* 5-layer stack of BN in Ab Bc Ab Ba Cb stacking, stacking order: bottom → top, anions: uppercase: LDA (remark: not checked against measurements) mean electrostatic potential at layer 2's atoms minus layer 1's (from the bottom) 157.3 mV, mean electrostatic potential at layer 3's atoms minus layer 2's (from the bottom) -139.5 mV, mean electrostatic potential at layer 4's atoms minus layer 3's (from the bottom) -7.1 mV, mean electrostatic potential at layer 5's atoms minus layer 4's (from the bottom) -161.1 mV